Computed values

r²SCAN gives oxygen vacancy near the interface of silicon (001) with Si2N2O (interface 1, depth 1.9 Å into a-Si2N2O, 2 silicon neighbors) (remark: one site in one model; one charge is only metastable; the same calculation in HSE06 missed its lab check) a defect level (+2/0) above EV of silicon of -1.04 eV and a defect level (+1/0) above EV of silicon of -2.23 eV.
HISS + one-dimensional multiphonon theory with HSE06 coupling gives As_O in zincite (ZnO) (μ_tot(q = +4) = 1 μB, μ_tot(q = +3) = 0 μB) (remark: it has rearranged away from the named sites; one charge is never the lowest (negative U); the same atoms are lower as another defect; an unsure charge correction; from an extrapolated curve; other routes probably dominate; such values missed their lab check badly, and real capture can be far faster) an electron capture cross section by direct multiphonon emission at 300 K for the defect in charge state +4 of 2.4e-20 cm².
RPBE + harmonic transition-state theory on rescaled r2SCAN geometries and vibrations gives chlorine interstitial migration in MoP in P-6m2, No. 187 (Cl kicks out P and occupies its site en route, parallel to [001], the direction of fastest transport, in 1 bar HCl + 1 bar H2, dilute-solution approximation, ignoring compound precipitation) (remark: not checked against measurements; the small cell strains the saddle, raising its energy; one saddle of the network is mostly a move of host atoms, with an assumed prefactor; reaching this path from the most stable site may cost more) a log₁₀ of the permeability Φ (atoms m⁻¹ s⁻¹) at 100 °C of -117.6, a log₁₀ of the permeability Φ (atoms m⁻¹ s⁻¹) at 400 °C of -57.3 and a log₁₀ of the permeability Φ (atoms m⁻¹ s⁻¹) at 800 °C of -29.3.
rev-vdW-DF2 gives the Al(CH3)2 adsorbate on the IrAl(110) slab with mixed Al–Ir termination and a pre-existing F adlayer of 9.8 atoms/nm² (cell cross-section 1.02 nm^2) (remark: this method missed its lab check on clean surfaces; the surface itself rearranges; an adsorbed state may be short-lived; the layer has a lower arrangement that the search missed; the search may have missed a lower arrangement of the layer; may include a further rebuilding of the surface; it binds differently on the clean surface) a change in adsorption energy relative to the clean surface (positive = weaker binding) of -1.03 eV.
detailed balance with unit sticking on optB88-vdW//rev-vdW-DF2 gives SiH3Cl adsorbed on the (010) surface of ScSi with mixed Sc/Si termination (lattice parameters c < a < b) (remark: the same calculation in rev-vdW-DF2 missed its lab check on binding energies; some starts fell apart, so it may be short-lived) a common logarithm of the desorption rate coefficient k_des in s⁻¹ at 200 °C of 3.2, a common logarithm of the desorption rate coefficient k_des in s⁻¹ at 300 °C of 5.5 and a common logarithm of the desorption rate coefficient k_des in s⁻¹ at 400 °C of 7.0.
TASK predicts that a Si vacancy near the interface of HfO2/SiO2 on Si0.5Ge0.5(001) pseudomorphically strained to Si (interface 1, upper (001) surface of Si0.5Ge0.5 adjoining SiO2: site 7.4 Å within Si0.5Ge0.5, bonded to 4 Si) (remark: one site in one model; one charge is only metastable; the defect moves or rebonds away from this site; a nearby site is lower; a lower state of another sort isn't counted; its rebonding leaves an atom further out short of a bond; not converged with the cell's size; the same calculation in HSE06 missed its lab check) has an ε(+1/0) − E_VBM, Si0.5Ge0.5 of 0.99 eV and an ε(-1/-2) − E_VBM, Si0.5Ge0.5 of -0.55 eV.
B3LYP-D4/C-PCM predicts that the aqueous cleavage of the Si-Ge bond of SiH3-GeH3 (a cluster model of SiGe) by OH⁻ with N(CH3)4⁺ (3 further explicit waters, etchant at 1 mol/L, its parts already together, associative path) (remark: this method missed its lab check; ωB97M-V's barriers for Ge and SiGe are far above those from measured etch rates) has a rise in G at 25 °C evaluated between the same two points as the ωB97M-V barrier of 56.4 kJ mol⁻¹.
r²SCAN predicts that a Ga atom (bonded to 4 O; 3.29 Å from the defect) at an O vacancy (charge 0; the missing O was bonded to 3 Ga; nearest metals Ga at 1.5 Å, Ga at 1.7 Å, Ga at 2.5 Å, Ga at 3.3 Å and Ga at 3.5 Å) in amorphous In-Ga-Zn oxide (In:Ga:Zn = 1:4:1) (remark: not checked against measurements; a learned potential made the glass; with the core hole its sign may differ) has a ΔEB(Ga 1s, initial state) with respect to the pristine-film Ga average of -0.06 eV and a change in the atom's initial-state Ga 1s binding energy on introducing the defect of 0.06 eV.
r²SCAN predicts that the (210) face of CoSi2 in Fm-3m, No. 225 (15.4 Å fluorite-type slab, relaxed in 1×1, terminated by Co on one side and Si on the other after cleaving between planes 0.59 Å apart, Si-side surface, Co at 1.71 Å below the outermost atom) (remark: r2SCAN probably overstates the clean faces' magnetism) has an atomic displacement along the outward surface normal from the bulk-truncated position of -0.05 Å, a lateral displacement relative to the bulk-terminated position of 0.01 Å, a Bader charge of -1.20 e and a minimum Co-Si distance of 2.248 Å.
r²SCAN predicts that an O atom (bonded to 1 In, 1 Ga and 2 Zn; 3.62 Å from the defect) at an O vacancy holding one H (charge -1; as H on metal; the missing O was bonded to 2 Ga and 1 Zn; nearest metals Ga at 1.4 Å, Ga at 2.1 Å, Zn at 2.6 Å, Ga at 2.9 Å and Ga at 3.1 Å) in amorphous multicomponent oxide with In, Ga and Zn cations in a mole ratio of 1:2:1 (remark: such values missed their lab check; a learned potential made the glass; it may ionize in a larger cell; metals trap two of the electrons, and in HSE06 such forms are almost never as stable as charge +1; the sign means little, as η is near 1) has a ¹⁷O C_Q of 2.19 MHz and an electric-field-gradient (EFG) asymmetry η of 0.99.
r2SCAN with HSE06 band edges + a hydrogenic model with r2SCAN's band mass predicts that Li_Al in Ga7AlAs8 in F-43m, No. 216 (ordered phase of the alloy) (remark: spin-orbit coupling matters here, and is left out) has a (0/-) charge transition level above the VBM of 0.04 eV, a (0/-) charge transition level below the CBM of 1.45 eV, a (-/2-) charge transition level above the VBM of 0.14 eV and a (-/2-) charge transition level below the CBM of 1.34 eV.
harmonic transition-state theory on RPBE//rev-vdW-DF2 gives the surface reaction SiBr2CH3_ads → CH3_ads + SiBr2_ads on Mo5Si3(110), Si termination a log10(k1/s⁻¹), forward step, T = 200 °C of 1.9, a log10(k1/s⁻¹), forward step, T = 300 °C of 3.8, a log10(k1/s⁻¹), forward step, T = 400 °C of 5.2 and a log10(k_rev/s⁻¹) at 300 °C, per site at unit coverages of 2.3.
GGA-PBEsol predicts that the band of the Si-O stretch of OH bonded to Si and Zr (one mode per cell) at the reacting site after the step Zr-O-H* + HfCl4 → Zr-O-HfCl3* + HCl (earlier: ZrCl4 binds at O-H and loses Cl as HCl, then H2O replaces the grafted group's Cl with OH, releasing HCl (three times)) on α-cristobalite SiO2(101) with 4.9 single silanols per nm² (1.6 nm² cell) (remark: not checked against measurements; the product may have lower forms; less sure, as it couples to atoms that were held; rough, from few k-points) has an IIR per cell (in-plane, x + y) of 260 km/mol.
DD-PBE0 on HSE06 geometries gives Pd_C in C in Fd-3m, No. 227 (charge 0, spin 1, about C3v symmetry, nucleus: Pd with 7 C at 1.85 to 2.50 Å, part of the defect and with the most spin) (remark: transition-metal guests' couplings missed their lab check; the orbital term is left out, and may be large) a ¹⁰⁵Pd axial hyperfine constant b (with A∥ = a + 2b) of 29.1 MHz.
optB88-vdW//rev-vdW-DF2 predicts that Cu(CH3N(CH3)CH2C(CH3)O)(dmap) adsorbed on Al/Cu-terminated η2-CuAl(001) (axes b < c < a) (dmap: 1-dimethylamino-2-propoxide) (remark: the same calculation in rev-vdW-DF2 missed its lab check) has a formation energy relative to Cu(s), CH4(g), H2O(g), NH3(g) and H2(g) of 5.90 eV.
r2SCAN on HSE06 geometries gives Al on Ga's site next to Ca on Ga's site in β-Ga2O3 in C2/m (charge +1, spin 1, on the Ga site with 6 O at a mean 2.00 Å and the Ga site with 6 O at a mean 2.00 Å, about C1 symmetry, nucleus: O with 2 Ga at 1.87 to 1.88 Å and 1 Al at 1.90 Å, 5.41 Å from the atom with the most spin) a ¹⁷O quadrupolar coupling constant CQ of 5.02 MHz and a spin density integrated over the atom's Voronoi cell of 0.111 electrons.